DFT results

DFT (r2SCAN) gives a (3-2-12)-oriented rhombohedral Pd<sub>3</sub>AuBi<sub>2</sub>Sb<sub>6</sub> surface in R-3 a surface energy per unit area of 0.70 J/m².

DFT (r2SCAN) gives the (111) surface of DyUO4 in I41/amd a surface energy per unit area of 0.83 J/m².

DFT (r2SCAN) gives a (0001)-oriented rhombohedral CsRbSn<sub>2</sub>O<sub>3</sub> surface in R-3m a surface energy per unit area of 0.22 J/m².

DFT (r2SCAN) predicts that a (010)-oriented triclinic Ca<sub>12</sub>Ga<sub>8</sub>Al<sub>3</sub>Si<sub>12</sub>AsN<sub>36</sub> surface in P1 has a surface energy per unit area of 1.39 J/m².

DFT (r2SCAN) predicts that the (100) surface of LaLuO3 in Pnma has a surface energy per unit area of 1.18 J/m².

r2SCAN+rVV10 predicts that a (0001)-oriented hexagonal Cs<sub>3</sub>C<sub>8</sub> surface in P-6m2 has a surface energy per unit area of 0.12 J/m².

r2SCAN+rVV10 predicts that a (21-30)-oriented hexagonal CaAl<sub>2</sub>As<sub>2</sub> surface in P6<sub>3</sub>/mmc has a surface energy per unit area of 1.01 J/m².

DFT (r2SCAN) predicts that a (100)-oriented tetragonal BaSr<sub>3</sub>Ga<sub>2</sub>Nb<sub>2</sub>O<sub>12</sub> surface in P4<sub>2</sub>/mcm has a surface energy per unit area of 1.21 J/m².